DFT results

amorphous In-Ga-Zn oxide (In:Ga:Zn = 2:2:1), O atom (neighbours Ga at 1.95 Å (which has 5 O), Ga at 2.05 Å (5 O), In at 2.19 Å (5 O), In at 2.29 Å (6 O)), defect-free, quenched sample 7, 1 eV broadening, energy scale calibrated to ZnO's measured peak / r²SCAN with half a core hole (remark: not checked against measurements; a learned potential made the glass) / O K-edge absorption cross section at the 1st of 3 peaks 1.34 Mb / O K-edge absorption cross section at the 2nd of 3 peaks 0.88 Mb / σ$_{abs}$ at the 3rd of 3 O K-edge peaks 0.77 Mb
amorphous InGaO_x (In/Ga = 1/2), O atom (neighbours Ga at 1.87 Å (which has 5 O), Ga at 1.88 Å (4 O), In at 2.14 Å (6 O)), pristine, quenched model 2, 1 eV broadening, energies calibrated against the measured ZnO peak / LAK with a full core hole on r²SCAN geometries (remark: not checked against measurements; a learned potential made the glass) / O K-edge absorption cross section at the 1st of 3 peaks 1.10 Mb / O K-edge absorption cross section at the 2nd of 3 peaks 1.07 Mb / σ$_{abs}$ at the 3rd of 3 O K-edge peaks 0.49 Mb
a-Ga$_{2}$O$_{3}$, O atom (neighbours Ga at 1.81 Å (which has 4 O), Ga at 1.86 Å (5 O), Ga at 2.08 Å (4 O); 2.18 Å from the defect) at an O vacancy (charge 0; the missing O was bonded to 3 Ga; nearest metals Ga at 1.4 Å, Ga at 1.7 Å, Ga at 2.3 Å, Ga at 3.0 Å and Ga at 3.6 Å), convolved with a 1 eV broadening function, energies calibrated on the observed peak of ZnO / r²SCAN with a full core hole (remark: not checked against measurements; a learned potential made the glass) / O K-edge absorption cross section at the 1st of 4 peaks 0.90 Mb / O K-edge absorption cross section at the 2nd of 4 peaks 0.89 Mb / σ$_{abs}$ at the 3rd of 4 O K-edge peaks 0.88 Mb / O K-edge NEXAFS peak height (absolute cross section, 4th of 4 peaks) 0.39 Mb
amorphous InGaO_x (In/Ga = 1/1), O atom (neighbours Ga at 1.84 Å (which has 4 O), Ga at 2.08 Å (5 O), Ga at 2.18 Å (5 O), In at 2.23 Å (6 O)), pristine, quenched model 8, 1 eV broadening, energies calibrated against the measured ZnO peak / r²SCAN with half a core hole (remark: not checked against measurements; a learned potential made the glass) / O K-edge absorption cross section at the 1st of 3 peaks 1.11 Mb / O K-edge absorption cross section at the 2nd of 3 peaks 0.91 Mb / σ$_{abs}$ at the 3rd of 3 O K-edge peaks 1.24 Mb
amorphous Ga-Zn oxide (Ga:Zn = 1:5), O atom (neighbours Ga at 1.82 Å (which has 4 O), Zn at 1.96 Å (4 O), Zn at 1.97 Å (4 O)), defect-free, quenched sample 4, 1 eV broadening, energy scale calibrated to ZnO's measured peak / r²SCAN with a full core hole (remark: not checked against measurements; a learned potential made the glass) / O K-edge absorption cross section at the 1st of 2 peaks 1.20 Mb / O K-edge absorption cross section at the 2nd of 2 peaks 0.44 Mb
amorphous oxide with a metal composition of In:Ga:Zn = 2:1:3, O atom (neighbours Ga at 1.88 Å (which has 4 O), Zn at 2.00 Å (4 O), In at 2.14 Å (5 O), In at 2.38 Å (6 O)), pristine, quenched model 7, 1 eV broadening, energies calibrated against the measured ZnO peak / r²SCAN with half a core hole (remark: not checked against measurements; a learned potential made the glass) / peak photoabsorption cross section in the single-peaked O K-edge spectrum 1.42 Mb
a-InGaZnO$_{4}$, O atom (of a hydroxyl; neighbours In at 2.21 Å (which has 6 O), In at 2.22 Å (6 O), Ga at 2.23 Å (5 O); H at 0.965 Å; 0.96 Å from the defect) at interstitial H (charge +1; as a hydroxyl; nearest metals Ga at 2.6 Å, In at 2.7 Å, In at 2.7 Å, Ga at 3.0 Å and Zn at 3.4 Å), convolved with a 1 eV broadening function, energies calibrated on the observed peak of ZnO / LAK with a full core hole on r²SCAN geometries (remark: not checked against measurements; a learned potential made the glass; includes a lasting rearrangement of the glass) / O K-edge absorption cross section at the 1st of 3 peaks 1.31 Mb / O K-edge absorption cross section at the 2nd of 3 peaks 1.06 Mb / σ$_{abs}$ at the 3rd of 3 O K-edge peaks 0.52 Mb
amorphous GaZnO_x (Ga/Zn = 1/2), O atom (neighbours Ga at 1.84 Å (which has 4 O), Ga at 1.89 Å (4 O), Ga at 1.90 Å (4 O)), pristine, quenched model 2, 1 eV broadening, energies calibrated against the measured ZnO peak / LAK with a full core hole on r²SCAN geometries (remark: not checked against measurements; a learned potential made the glass) / O K-edge absorption cross section at the 1st of 2 peaks 1.18 Mb / O K-edge absorption cross section at the 2nd of 2 peaks 1.22 Mb
amorphous oxide with a metal composition of In:Ga:Zn = 1:3:6, O atom (neighbours Ga at 1.79 Å (which has 4 O), Zn at 1.91 Å (4 O), Zn at 1.94 Å (4 O)), pristine, quenched model 6, 1 eV broadening, energies calibrated against the measured ZnO peak / LAK with a full core hole on r²SCAN geometries (remark: not checked against measurements; a learned potential made the glass) / peak photoabsorption cross section in the single-peaked O K-edge spectrum 1.18 Mb
amorphous InZnO_x (In/Zn = 1/2), O atom (neighbours Zn at 2.00 Å (which has 4 O), In at 2.09 Å (5 O), In at 2.21 Å (6 O), Zn at 2.33 Å (5 O)), pristine, quenched model 1, 1 eV broadening, energies calibrated against the measured ZnO peak / LAK with a full core hole on r²SCAN geometries (remark: not checked against measurements; a learned potential made the glass) / O K-edge absorption cross section at the 1st of 4 peaks 0.98 Mb / O K-edge absorption cross section at the 2nd of 4 peaks 0.69 Mb / σ$_{abs}$ at the 3rd of 4 O K-edge peaks 0.67 Mb / O K-edge NEXAFS peak height (absolute cross section, 4th of 4 peaks) 0.39 Mb
amorphous GaZnO_x (Ga/Zn = 1/1), O atom (neighbours Ga at 1.85 Å (which has 4 O), Ga at 1.96 Å (5 O), Zn at 2.03 Å (4 O)), pristine, quenched model 4, 1 eV broadening, energies calibrated against the measured ZnO peak / LAK with a full core hole on r²SCAN geometries (remark: not checked against measurements; a learned potential made the glass) / O K-edge absorption cross section at the 1st of 2 peaks 1.17 Mb / O K-edge absorption cross section at the 2nd of 2 peaks 0.32 Mb
amorphous oxide with a metal composition of In:Ga:Zn = 2:3:1, O atom (neighbours Ga at 1.86 Å (which has 4 O), In at 2.05 Å (5 O), Ga at 2.23 Å (5 O)), pristine, quenched model 6, 1 eV broadening, energies calibrated against the measured ZnO peak / LAK with a full core hole on r²SCAN geometries (remark: not checked against measurements; a learned potential made the glass) / O K-edge absorption cross section at the 1st of 4 peaks 1.04 Mb / O K-edge absorption cross section at the 2nd of 4 peaks 0.80 Mb / σ$_{abs}$ at the 3rd of 4 O K-edge peaks 0.41 Mb / O K-edge NEXAFS peak height (absolute cross section, 4th of 4 peaks) 0.37 Mb
amorphous InZnO_x (In/Zn = 1/5), O atom (neighbours Zn at 1.97 Å (which has 4 O), Zn at 2.04 Å (4 O), Zn at 2.11 Å (4 O), In at 2.11 Å (5 O)), pristine, quenched model 2, 1 eV broadening, energies calibrated against the measured ZnO peak / LAK with a full core hole on r²SCAN geometries (remark: not checked against measurements; a learned potential made the glass) / O K-edge absorption cross section at the 1st of 3 peaks 1.02 Mb / O K-edge absorption cross section at the 2nd of 3 peaks 0.96 Mb / σ$_{abs}$ at the 3rd of 3 O K-edge peaks 0.44 Mb
amorphous In-Ga oxide (In:Ga = 1:5), O atom (neighbours Ga at 1.80 Å (which has 6 O), Ga at 1.82 Å (4 O)), defect-free, quenched sample 5, 1 eV broadening, energy scale calibrated to ZnO's measured peak / LAK with a full core hole on r²SCAN geometries (remark: not checked against measurements; a learned potential made the glass) / O K-edge absorption cross section at the 1st of 2 peaks 0.96 Mb / O K-edge absorption cross section at the 2nd of 2 peaks 0.90 Mb
amorphous Ga-Zn oxide (Ga:Zn = 5:1), O atom (neighbours Ga at 1.91 Å (which has 5 O), Ga at 1.92 Å (5 O), Zn at 2.02 Å (5 O); 2.94 Å from the defect) at an O vacancy (charge 0; the missing O was bonded to 2 Ga and 2 Zn; nearest metals Ga at 1.5 Å, Ga at 1.7 Å, Zn at 2.5 Å, Zn at 2.6 Å and Ga at 3.3 Å), 1 eV broadening, energy scale calibrated to ZnO's measured peak / LAK with a full core hole on r²SCAN geometries (remark: not checked against measurements; a learned potential made the glass) / O K-edge absorption cross section at the 1st of 3 peaks 1.09 Mb / O K-edge absorption cross section at the 2nd of 3 peaks 0.62 Mb / σ$_{abs}$ at the 3rd of 3 O K-edge peaks 0.72 Mb
amorphous InGaO_x (In/Ga = 2/1), O atom (neighbours Ga at 1.92 Å (which has 4 O), Ga at 1.93 Å (6 O), In at 2.23 Å (4 O), In at 2.62 Å (7 O); 2.34 Å from the defect) at an O vacancy (charge 0; the missing O was bonded to 2 In and 1 Ga; nearest metals In at 1.5 Å, In at 1.8 Å, Ga at 1.9 Å, Ga at 3.5 Å and In at 3.6 Å), convolved with a 1 eV broadening function, energies calibrated on the observed peak of ZnO / LAK with a full core hole on r²SCAN geometries (remark: not checked against measurements; a learned potential made the glass) / O K-edge absorption cross section at the 1st of 3 peaks 0.94 Mb / O K-edge absorption cross section at the 2nd of 3 peaks 0.89 Mb / σ$_{abs}$ at the 3rd of 3 O K-edge peaks 0.44 Mb